DFT results

## ZnInGaO4 [R3m], Pt on Ga's site, ordered model, charge -1, Pt relaxed off the site, no free-carrier scattering, 1e20 defects/cm³, averaged over directions
HSE06 (partly with r²SCAN force constants) + T-matrix and Boltzmann transport results
remark: the same calculation in r2SCAN missed its lab check on dopants that give free carriers; the real, disordered material conducts heat much less well
lattice thermal conductivity at 300 K with defect scattering from the mass difference only: 20.7 W/(m K)

## β-SiC, tungsten at the silicon position (W_Si), neutral charge state, spin magnetic moment 2 μ_B
HSE06 (partly with r²SCAN force constants) + T-matrix and Boltzmann transport results
remark: the same calculation in r2SCAN missed its lab check; leaves out scattering by the defect's spin or reorientation; rough, as it's largely extrapolated to long waves; from a small supercell, whose images affect the defect strongly
κ_lat(300 K) at a defect concentration of 1×10²¹ cm⁻³: 48.3 W/(m K)

## zinc oxide (ZnO), lead at the zinc position (Pb_Zn), uncharged defects, concentration 1×10^20 cm^-3
r²SCAN + T-matrix and Boltzmann transport results
remark: this method missed its lab check
lattice thermal conductivity perpendicular to the c axis at 300 K: 23.6 W/(m K)
phonon thermal conductivity parallel to the c-axis at T = 300 K: 28.0 W/(m K)

## corundum (Al2O3), selenium at the oxygen position (Se_O), q = +4, Se relaxed off-site to a vacancy–interstitial-like geometry, no electron–phonon scattering, defect density 1e20 cm⁻³, isotropic average
HSE06 (partly with r²SCAN force constants) + T-matrix and Boltzmann transport results
remark: the same calculation in r2SCAN missed its lab check on dopants that give free carriers; the defect's scattering is probably a little low
κ_lat at 300 K with boundary scattering (L = 20 nm): 8.65 W/(m K)
κ_lat at 300 K with boundary scattering (L = 100 nm): 12.4 W/(m K)
κ_lat at 300 K with boundary scattering (L = 1000 nm): 17.7 W/(m K)

## β-Ga2O3 [C2/m], Sr on Ga's site, octahedral Ga site, charge -1, no free-carrier scattering, 1e20 defects/cm³, axes b < c < a
HSE06 (partly with r²SCAN force constants) + T-matrix and Boltzmann transport results
remark: the same calculation in r2SCAN missed its lab check on dopants that give free carriers; the defect's scattering is probably a little low
lattice thermal conductivity along the a axis at 300 K: 9.78 W/(m K)
lattice thermal conductivity along the b axis at 300 K: 15.6 W/(m K)
lattice thermal conductivity perpendicular to the ab plane at 300 K: 12.7 W/(m K)

## zinc telluride (ZnTe), aluminum at the zinc position (Al_Zn), q = +1, without phonon-carrier scattering
HSE06 (partly with r²SCAN force constants) + T-matrix and Boltzmann transport results
remark: the same calculation in r2SCAN missed its lab check on dopants that give free carriers; the defect's scattering is probably a little low
lattice thermal conductivity κ_L (300 K, 1e17 defects/cm³): 17.9 W/(m K)
lattice thermal conductivity (LTC) with 1 × 10^18 defects/cm^3 at T = 300 K: 17.9 W/(m K)
phononic thermal conductivity at 300 K with 1 × 10¹⁹ defects per cubic centimetre: 17.7 W/(m K)
phonon thermal conductivity at 300 K and a defect density of 1 × 10²⁰ cm⁻³: 16.1 W/(m K)
κ_lat(300 K) at a defect concentration of 1×10²¹ cm⁻³: 10.3 W/(m K)